Computed values

crystal	symmetry	system	method	remark	vacuum work function [eV]
SrMnSi	-	(100)-oriented film, about 10 Å thick (on the ordered crystal's own axes)	DFT (r2SCAN)	-	3.09
Ni6SnSe2	#107	(100) surface, 5.5 Å film	r²SCAN+rVV10	-	4.72
CuTeSe	#198	(001) surface, 12.6 Å film	DFT (r2SCAN)	-	4.97
WCrB2	#109	(110) surface, 5.3 Å film	hybrid DFT (HSE06)	-	4.83
YPt2GaSi	#129	(100) surface, 8.3 Å film	BEEF-vdW	-	4.45
LiZrSe2	P-3m1	(10-10) surface, 9.6 Å film	mBEEF	-	4.66
Ag2CuIn4	#12	(100) surface, 11.9 Å film	hybrid DFT (HSE06)	doubtful	3.83
YScGa	#62	(001) surface, 8.2 Å film	DFT-PBEsol	-	3.01